Computed values

the O-site Cl dopant in a-InGaZnO4 (3 K/ps quench) (EF = E_CBM, μ referenced to ½Cl2 and ½O2) was studied in HSE06 (relaxed in HSE06) (remark: a learned potential made the glass; not checked against measurements; some of its traps are shallow in r2SCAN, and may ionise in a larger cell), where its standard deviation of the defect formation energy across sites (q = -1) equals 0.65 eV.